Simulation summary

formula & case & theory & remark & result \\
\hline
free-standing HfO$_{2}$ slab (parent phase: monoclinic P21/c, orientation: ($\bar{1}$11), cation layers: 6) & bare, doped with 1 Y for Hf and 1 interstitial H per 44 Å² cell, dopants in the outermost cation layer & one-shot HSE06 on r²SCAN+rVV10 orbitals and geometries & not checked against measurements & solution energy (taking up bixbyite Y2O3 and H2O and giving off monoclinic HfO2) -1.620 eV per Y \\
a free-standing (101) film of 6 cation layers cut from tetragonal (P42/nmc) ZrO2 & indexed on a 3.6 × 3.6 × 5.2 Å cell, bare, doped with 2 Y for Zr and 1 O vacancy per 45 Å² cell, dopants in the middle layers & LDA on r²SCAN+rVV10 geometries & not checked against measurements; the doped film is only metastable & dopant formation energy with bixbyite Y$_{2}$O$_{3}$ as source and monoclinic ZrO$_{2}$ as sink -0.178 eV per Y; magnitude of the dopant-induced change in the vacuum potential step across the slab 0.05 eV \\
freestanding (101)-oriented tetragonal Hf$_{0.5}$Zr$_{0.5}$O$_{2}$ (P42/nmc) thin film with a thickness of 6 cation layers & indexed on a 3.6 × 3.6 × 5.2 Å cell, Hf and Zr in alternate planes, bare, doped with 2 Y for Hf and 1 O vacancy per 45 Å² cell, dopants in the middle layers & r²SCAN+rVV10 & not checked against measurements; the doped film is only metastable & dopant formation energy with bixbyite Y$_{2}$O$_{3}$ as source and monoclinic HfO$_{2}$ as sink -0.191 eV per Y; magnitude of the dopant-induced change in the vacuum potential step across the slab 0.47 eV \\
a free-standing (0001) film of 7 cation layers cut from α (corundum, R-3c) Al2O3 & indexed on a 4.8 × 4.8 × 13.0 Å cell, 2×2 cell, bare, doped with 1 Y for Al per 78 Å² cell, dopants in the second cation layer & one-shot HSE06 on r²SCAN+rVV10 orbitals and geometries & not checked against measurements & solution energy (taking up bixbyite Y2O3 and giving off corundum) 2.511 eV per Y \\